Simulation summary

Q: What does rev-vdW-DF2 give for the reaction Mo(CH2CHCH2)Cp(CO)2* → Mo(cyclo[CCHCHCHCH])(CH2CHCH2)(CO)2* + H* on Mo(110) (remark: this method puts whole depositions too far uphill)?
A: The ΔE of reaction with adsorbates at infinite separation is -0.68 eV.

Task: estimate the optB88-vdW//r2SCAN+rVV10 result for the reaction GeCl4 → GeCl3* + Cl* (opening one of the surface's Si-O bonds) on dried amorphous SiO2, with strained, exposed Si and 1.4 free OH per nm² (1.45 nm² cell) (remark: not checked against measurements; one patch of a glass that a learned potential made; the slab has a lower form).
Answer: E(adsorbed products) − E(separated reactants) -1.05 eV

Task: estimate the r2SCAN+rVV10 result for the reaction O-H* + Hf(NMe2)4 → O-Hf(NMe2)3* + HNMe2 (Hf(NMe2)4 = tetrakis(dimethylamido)hafnium) at a full inhibitor layer of (dimethylamino)trimethylsilane (bound by SiMe3(NMe2) + H* → SiC3H9* + C2H7N; 2.0 per nm²), less one molecule per cell, on beta-Si₃N₄ (0001) with 6.0 OH and 6.0 NH groups per nm² (1.50 nm² cell) (remark: not checked against measurements; the slab has a lower form).
Answer: E(adsorbed products) − E(separated reactants) -2.46 eV and reaction energy between isolated reactants and isolated products -1.92 eV

Q: What does optB88-vdW//r2SCAN+rVV10 give for the reaction Ru(tmm)(CO)3 → Ru(tmm)(CO)2* + CO* (Ru(tmm)(CO)3 = tricarbonyl(trimethylenemethane)ruthenium) at a full inhibitor layer of pentanenitrile (bound by BuCN → C5H8N* + ½ H2; 2.5 per nm²) on bare Ru(0001) surface (1.57 nm² cell) (remark: not checked against measurements; the inhibitors move aside, over an unknown barrier)?
A: The E(adsorbed products) − E(separated reactants) is -0.50 eV.